Computed values

We ran DFT (r2SCAN) on a P–H defect pair (P<sub>Si</sub>–H<sub>i</sub>) in alpha-quartz silicon(IV) oxide (charge 0, C1 symmetry, local vibrational mode: the 3rd highest of 6, a bend or wag of H across its bond to P) (remark: may lie within the host's longitudinal optical band) and found that its harmonic wavenumber is 1256 cm-1 and its harmonic wavenumber (¹⁸O in place of ¹⁶O at an O 1.60 Å from the defect's P) is 1251 cm-1.
When the band of the bend of SiH bonded to three Si (4 modes per cell) at the reacting site before the step BH3(g) → BH2* + H* (at two bonded surface atoms (bare Si and bare Si)) on otherwise H-covered Si(110) (1.3 nm² cell) is calculated with rev-vdW-DF2, the harmonic wavenumber (intensity-weighted mean) is 602 cm-1.